Simulation summary

Calculations on Zn2Cd2S2SeTe (Amm2) with DFT-PBEsol yield a theoretical band-gap energy of 0.55 eV.
Calculations on cubic Li$_{2}$CdSi (F$\bar{4}$3m, No. 216) with DFT-r2SCAN yield a directionally averaged hole effective mass (harmonic mean) of 0.118 m_e.
With PET-MAD-S 1.6 (machine-learned potential), we obtain for Cu2HgSnTe4 (I-4) an average volume per atom of 30.4 Å^3/atom.
With DFT-HSE06, we obtain for rhombohedral CsHgN$_{3}$O$_{6}$ (R3, No. 146) (remark: doubtful: two programs disagree under PBEsol) a theoretical band-gap energy of 2.52 eV.
With PET-MAD-S 1.6 (machine-learned potential), we obtain for YGa12 (Fm-3m) a Voigt–Reuss–Hill shear modulus of 36.68 GPa, an aggregate Young's modulus Y (VRH) of 90.63 GPa, a C11 of 87.01 GPa, a C12 of 42.06 GPa, a C44 of 50.95 GPa and a ν$_{H}$ of 0.235.
With DFT-PBEsol, we obtain for tetragonal MnIrCoAl (P4/nmm, No. 129) (+0.8% [001] uniaxial strain) a magnetic moment per atom of 1.05 μB per atom.
With DFT-r2SCAN, we obtain for Fe4Se5 (Cmcm) (remark: not the ground state; doubtful: it relaxed to a cell whose proportions differ from the given one's by over 8%) an average volume per atom of 18.8 Å^3/atom.
Calculations on monoclinic YAgSe$_{2}$ (C2/m, No. 12) (biaxial ε$_{∥}$ = +3%, (100) plane) with DFT-r2SCAN yield an average volume per atom of 27.2 Å^3/atom.